Computed values

the gas-phase reaction ZnF2 → ZnF + F was studied in PBE0-D3(BJ), where its interatomic distance from zinc to the fluorine atom of the leaving ligand in the reactant equals 1.718 Å, its summed Wiberg-Mayer bond order to the departing ligand equals 0.41, its relaxed force constant (1/compliance constant) of the scissile bond equals 433 N/m, its Bader charge of the leaving ligand in the reactant equals -0.69 e and its non-ZPE-corrected dissociation energy to fragments in their unrelaxed geometries equals 491 kJ/mol.